## Zr5AsS4 (space group Immm)
DFT (r2SCAN) results
ΔEf: -1.49 eV atom⁻¹

## SrRhBi2 (space group Immm)
DFT (r2SCAN) results
ΔEf: -0.57 eV atom⁻¹

## CeRu2CP (space group Cmcm)
r2SCAN+rVV10 results
ΔEf: -0.73 eV atom⁻¹

## RuZn16Sn15Sb16As16 (space group P1)
r2SCAN+rVV10 results
ΔEf: -0.13 eV atom⁻¹

## Cr47C48P (space group P-62m)
DFT (PBEsol) results
ΔEf: -0.09 eV atom⁻¹

## LiCuAl2Te4 (space group I-4)
DFT (r2SCAN) results
ΔEf: -0.63 eV atom⁻¹

## Ca3Cu12PdSn16O48 (space group Fmm2)
hybrid DFT (HSE06) results
ΔEf: -1.43 eV atom⁻¹

## NaTiBO4 (space group I-4)
DFT (r2SCAN) results
ΔEf: -2.78 eV atom⁻¹

## CaPt3As (space group P4/nmm)
DFT (r2SCAN) results
ΔEf: -0.80 eV atom⁻¹

## Ba2W3O10 (space group C2/m)
r2SCAN+rVV10 results
ΔEf: -2.72 eV atom⁻¹

## hcp Cd
DFT (r2SCAN) results
ΔEf: 0.00 eV atom⁻¹
measured: Cd (α): formation enthalpy -0.14 kcal/mol, or -0.00607 eV/atom (298 K, relative to γ-Cd)

## Ti4OsBi2 (space group I4/mcm)
DFT (PBEsol) results
ΔEf: -0.32 eV atom⁻¹

## PrInO3 (space group P63cm)
DFT (r2SCAN) results
ΔEf: -2.74 eV atom⁻¹

## Mg2Cd2TeSe3 (space group C2)
DFT (r2SCAN) results
ΔEf: -1.03 eV atom⁻¹

## Cr3C2 (space group Cmcm)
DFT (PBEsol) results
ΔEf: -0.17 eV atom⁻¹
measured: Cr3C2 (Pnma): formation enthalpy -85.4 kJ/mol (298 K)

## Al7W8MoO32 (space group Cm)
r2SCAN+U results
ΔEf: -2.59 eV atom⁻¹